DFT results

With LAK on r2SCAN geometries, we obtain for a Ga atom (bonded to 4 O; to 5 O without the defect; 2.24 Å from the defect) at an O vacancy (charge +2; the missing O was bonded to 3 Ga; nearest metals Ga at 2.0 Å, Ga at 2.2 Å, Ga at 2.6 Å, Ga at 3.1 Å and Ga at 3.4 Å) in amorphous Ga2O3 (remark: such values missed their lab check; a learned potential made the glass) a quadrupole coupling C_Q of ⁷¹Ga of 14.5 MHz. With r2SCAN+rVV10, we obtain for a surface O atom (bonded to Ga, and to Hf of the adsorbate; 0.6 Å below the adsorbate-free surface's top heavy atom) beside the adsorbed product of the step O-H* + O-Hf(NMe2)3* → (O)2Hf(NMe2)2* + HNMe2 (earlier: Hf(NMe2)4 binds at O-H and loses NMe2 as HNMe2) on non-crystalline InGaZnO4 carrying 6.9 OH per nm² of surface (coverage 0.86 per nm²) (remark: one small patch, and a learned potential made the glass; the surface is metastable, as it has a lower form; the product may have lower forms) a bond length O-Ga of 1.79 Å and a bond length O-Hf (to the adsorbate) of 1.95 Å. With transition-state theory with Eckart tunneling on ωB97M-V//ωB97X-D3(BJ), we obtain for the vapor-phase conversion of GaHF2 and SiH4 into GaH2F and SiH3F by exchange of ligands (remark: not checked against measurements) a log10 of the rate constant in cm³ molecule⁻¹ s⁻¹ (100 °C, high-pressure limit) of -16.5, a log10 of the rate constant in cm³ molecule⁻¹ s⁻¹ (200 °C, high-pressure limit) of -15.7, a log10 of the rate constant in cm³ molecule⁻¹ s⁻¹ (300 °C, high-pressure limit) of -15.2 and a log10 of the rate constant in cm³ molecule⁻¹ s⁻¹ (400 °C, high-pressure limit) of -14.8. Calculations on an O atom (of a hydroxyl; neighbours Ga at 1.89 Å (which has 4 O), Ga at 1.90 Å (4 O); H at 1.018 Å; 1.02 Å from the defect) at interstitial H (charge +1; as a hydroxyl; nearest metals Ga at 2.3 Å, Ga at 2.5 Å, Ga at 2.6 Å, Ga at 3.0 Å and Ga at 3.2 Å) in amorphous In-Ga oxide (In:Ga = 1:5) (1 eV broadening, energy scale calibrated to ZnO's measured peak) with r2SCAN with half a core hole (remark: not checked against measurements; a learned potential made the glass) yield a peak cross-section of the O K-edge absorption (the only peak) of 1.72 Mb.